According to RPBE, Hf₃Ta₂Ge₃C [P6₃/mcm] (compare: elements) has a RPBE equilibrium volume of 16.62 Å³ per atom and an E_form (GGA-RPBE) of -0.677 eV atom⁻¹.

At the r²SCAN level, LuSc(BO₃)₂ [R3̄] shows a formation energy from the elements of -3.30 eV atom⁻¹.

At the HSE level, NO₂ [Im3̄] shows a calculated smallest direct gap of 4.62 eV.

At the r²SCAN level, ordered W₀.₅Mo₀.₅NiP₂ [P6̄m2] shows a net magnetization of 0.00 μ_B/atom.

According to RPBE, Li₂CaSiO₄ [I4̄2m] (compare: mixture) has a GGA-RPBE energy gap of 5.14 eV.

At the r²SCAN level, monoclinic AgO shows a ρ of 7.59 g cm⁻³ and an E_compound − E_competing phases of -30 meV/atom. When it is measured, the density is 7.4 g/cm³ (pycnometer).

At the r²SCAN+rVV10 level, Ni2Ta6C3S6 [P-3m1] shows a mean atomic volume of 14.2 Å³ per atom.

According to HSE, BeWO₄ [P1̄] has a net magnetization of 0.00 μ_B/atom.